Simulation summary

With HSE12s, we obtain for a (010) thin film of YPtAg (about 14 Å thick (on the ordered crystal's own axes)) a N(E) within ~0.2 eV of EF of 0.402 states/eV per atom.

Calculations on the (1 1 0) surface of Hf2VC3 [I4/mmm, no. 139] (6.7 Å film) with HSE12s+SOC yield a N(E) within ~0.2 eV of EF of 0.230 states/eV per atom.

With r2SCAN meta-GGA, we obtain for the (100) surface of IrPd3 [I4/mmm] (3.9 Å film) a N(E) within ~0.2 eV of EF of 1.844 states/eV per atom.

Calculations on the (11-20) surface of SrAg2Zn [R3m] (4.5 Å film) with r2SCAN meta-GGA yield a N(E) within ~0.2 eV of EF of 0.318 states/eV per atom.